First-principles data

MgCdZn2Se3S (space group Cm, no. 8) | HSE06 | computed E_g: 2.34 eV